Computed values

alpha-quartz SiO2 (space group P3221) / PBE+D3 / ΔE relative to C2/c -13.19 meV atom⁻¹
Cr$_6$GaAl (space group Pm$\bar{3}$), using the Mo$_6$GaAl cell parameters / r²SCAN (remark: doubtful) / electronic DOS in a window of about ±0.2 eV centered on the Fermi energy 0.832 states/eV per atom
MgZn$_3$O$_4$ (space group Amm2), -2.4% [010] uniaxial strain / rigid-ion Morse (force field) / strain energy 2.202 meV atom⁻¹ / σ (uniaxial, tension positive) -2.581 GPa
LiFeMn2O6 (space group R3) / HSE06 / calculated bandgap energy 3.18 eV
tin monoxide, freestanding sheet / PBEsol (remark: doubtful: it relaxed to a cell whose proportions differ from the given one's by over 8%) / lowest zone-center optical phonon frequency (negative if imaginary) 96.08 cm-1
TaMo2N3 (space group P-3m1) / PBE+SOC / atomic volume 10.4 Å^3/atom
ZnTlInO$_4$ (space group R3m) / PBE / lowest zone-center optical phonon frequency (negative if imaginary) 59.55 cm-1
Mo$_3$InSe$_3$ (space group P6$_3$/m), [11$\bar{2}$0] axis strained by +3%, remaining dimensions unchanged / PET-OMat-S (machine-learned potential) / strain energy 1.724 meV atom⁻¹ / σ (uniaxial, tension positive) 0.761 GPa
corundum-type Mg$_4$Ta$_2$O$_9$ / PBEsol / effective mass of electrons 1.11 m0
SnSi$_3$C$_2$Ge$_2$ (space group Pm), +1.2% [001]/[010] shear strain / PET-MAD-S 1.6 (machine-learned potential) / strain energy 0.456 meV atom⁻¹ / shearing stress 0.765 GPa
Mn$_2$FeO$_6$, freestanding sheet / PBEsol (remark: not the ground state) / electronic DOS in a window of about ±0.2 eV centered on the Fermi energy 0.599 states/eV per atom / DOS spin polarization near E$_F$ -99.98 % / largest local magnetic moment (spin contribution) 2.736 Bohr magnetons
Cu$_8$SbAs$_3$ (space group Amm2), (010) plane strained biaxially by -0.5% / r²SCAN / electronic DOS in a window of about ±0.4 eV centered on the Fermi energy 0.300 states/eV per atom / strain energy 0.474 meV atom⁻¹ / average of the two in-plane principal stresses (tension taken as positive) -1.033 GPa
ScAlN$_2$ (space group Cm), -1.5% [001] uniaxial strain / PBEsol / effective mass of electrons 0.85 m0
LiSrGaP2 (space group I-4m2), +2% uniaxial strain along [110] / PBE / calculated smallest valence-to-conduction band gap at the same k-point 0.859 eV
SnGeSeTe (space group R3m) / PBE / atomic volume 28.6 Å^3/atom
Tl$_4$ClBr$_3$ (space group Cmmm) / HSE06@PBE / calculated bandgap energy 2.64 eV
SiSn (space group F$\bar{4}$3m) / GFN1-xTB (tight binding) / theoretical Vickers hardness (H$_v$, empirical model) 3.635 GPa / polycrystalline P-wave velocity 4.646 km/s / v$_t$ (polycrystal) 2.329 km/s / Debye temperature Θ$_D$ from the average sound velocity 257.8 K
SrCaTi$_2$O$_6$ (space group Fm$\bar{3}$m) / MACE-MPA-0 (machine-learned potential) / formation energy per atom -3.26 eV per atom
Ta3W2Pt5 (space group P4/mmm), -2.25% biaxial strain in the (001) plane, other dimensions held / PBE / electronic DOS in a window of about ±0.2 eV centered on the Fermi energy 0.668 states/eV per atom / strain energy 32.69 meV atom⁻¹ / average of the two in-plane principal stresses (tension taken as positive) -15.48 GPa
MgZnTe$_2$ (space group P3m1), (11$\bar{2}$0) plane strained biaxially by +1.5% / PBEsol / cell length a 4.436 angstrom / c-axis lattice parameter 7.412 angstrom / density 4.599 g/cm3 / average nearest-neighbor distance 2.686 angstrom / minimum first-shell coordination distance d$_{min}$ of Zn 2.655 angstrom / d$_{max}$ from Zn to its first coordination shell 2.700 angstrom
rock-salt InN (space group Fm-3m) / LDA / shear modulus (VRH average) 108.4 GPa / aggregate Young's modulus Y (VRH) 272.0 GPa / ΔE relative to the WZ phase 133.1 meV atom⁻¹ / ν$_{VRH}$ 0.255 / polycrystalline P-wave velocity 6.204 km/s / v$_t$ (polycrystal) 3.560 km/s
GeSi$_4$C$_4$Sn (space group R3m) / SevenNet-0 (machine-learned potential) / lowest zone-center optical phonon frequency (negative if imaginary) 70.41 cm-1
B5P3Sb2 (space group R3m) / PET-OMAD-S (machine-learned potential) / shear modulus (VRH average) 95.36 GPa / aggregate Young's modulus Y (VRH) 231.4 GPa / elastic constant C$_{11}$ 271.5 GPa / elastic constant C$_{12}$ 69.64 GPa / elastic constant C$_{13}$ 56.10 GPa / elastic constant C$_{33}$ 303.9 GPa
manganese telluride (space group I$\bar{4}$m2) / PBEsol / Debye temperature Θ$_D$ from the average sound velocity 144.8 K [experiment: MnTe (hexagonal, P63/mmc): Debye temperature = 160 K]
Ni$_2$GeSi (space group Pmn2$_1$) / PBEsol / atomic volume 12.5 Å^3/atom
Sc$_2$AlN$_3$ (space group P$\bar{3}$m1) / SevenNet-0 (machine-learned potential) / elastic constant C$_{44}$ 104.4 GPa
PbSb (space group Fm$\bar{3}$m), using the PbBi cell parameters / PBEsol / calculated bandgap energy 0.00 eV [experiment: unstrained PbSb (phase not stated): band gap = 0 eV (a metal, no gap)]
titanium monosulfide (space group P6$_3$/mmc) / PBE (remark: doubtful: it includes the strain energy of another functional's geometry) / ΔE relative to R$\bar{3}$m -88.23 meV atom⁻¹
zirconium titanate (space group C2/m), +1.6% [010] uniaxial strain / PBEsol / d$_{max}$ from O to its first coordination shell 2.202 angstrom / mean strain normal to the load axis -0.401 %
Hf$_5$CuSn$_3$ (space group P6$_3$/mcm), (0001) plane strained biaxially by -1% / SevenNet-0 (machine-learned potential) / strain energy 2.539 meV atom⁻¹ / average of the two in-plane principal stresses (tension taken as positive) -1.992 GPa
GaAlP$_2$ (space group P3m1) / MACE-MPA-0 (machine-learned potential) / bulk modulus B$_0$ 87 GPa
La2ScTi (space group Pmm2) / PET-OMat-S (machine-learned potential) / shear modulus (VRH average) 17.87 GPa / aggregate Young's modulus Y (VRH) 45.71 GPa / ν$_{VRH}$ 0.279 / polycrystalline P-wave velocity 3.254 km/s / v$_t$ (polycrystal) 1.801 km/s / Debye temperature Θ$_D$ from the average sound velocity 196.9 K